* Ta2VC2, (11-20) film, about 9 Å thick (on the ordered crystal's own axes), with Nb for the outermost Ta: PBEsol mean density of states in a window of roughly ±0.2 eV centred on E<sub>F</sub> 0.600 states/eV per atom, near-E<sub>F</sub> spin polarization 10.31 %, maximum local spin moment 0.064 μ_B
* KYIn2Br6 (potassium yttrium indium bromide) (R3), Y_In^{×} center (site 1 of 2), 30 atoms per supercell: PBEsol (remark: doubtful: the run may have ended in a false, metastable or unconverged electronic or spin state) total spin magnetic moment of the cell 0.000 μ_B, maximum local spin moment 0.168 μ_B
* monoclinic MnNaSi<sub>2</sub>O<sub>6</sub> (C2/c), platinum replacing manganese, 1 in 4: r²SCAN+rVV10 total spin magnetic moment of the cell 13 μ_B, maximum local spin moment 4.258 μ_B
* tetragonal Pt<sub>2</sub>FeTi (I4/mmm): r2SCAN volume per atom 14 Å³/atom